* AlBN2 (P-3m1): LDA (remark: doubtful: it includes the strain energy of another functional's geometry) formation energy -0.69 eV/atom
* orthorhombic NiPtCoFe (#47), ε_[010] = -1.5%, uniaxial: EAM (force field) total energy per atom referenced to zero strain 0.486 meV/atom, σ (uniaxial, tension positive) -0.849 GPa